First-principles data

bcc-Mo Σ19 (116)[1-10] symmetric tilt grain boundary containing Si, 1.63 solute atoms per nm² by r²SCAN (remark: this method missed its lab check) -> segregation energy from its most stable site in bulk Mo (negative if bound) (most stable site) -1.62 eV